First-principles data

We ran r²SCAN+rVV10 on substitutional Ti on the Hf site in Hf4AlP in P4/mcc, No. 124 (1 out of 16) and found that its average DOS within approximately ±0.4 eV of the Fermi level is 0.565 states/eV per atom.
We ran HSE06 on Sr2Pt4NiGe3 in P-4m2 and found that its average DOS within approximately ±0.4 eV of the Fermi level is 0.494 states/eV per atom.
We ran r²SCAN+D3(BJ)-ATM on Ta2MoWSi2C6 in Cm, No. 8 and found that its average DOS within approximately ±0.4 eV of the Fermi level is 0.382 states/eV per atom.
We ran HSE06 on neutral antisite Ag on the Pd sublattice (site 2 of 4) in PtPd9Ag2 in P4/mmm, No. 123 (24-atom simulation cell) and found that its average DOS within approximately ±0.4 eV of the Fermi level is 0.868 states/eV per atom.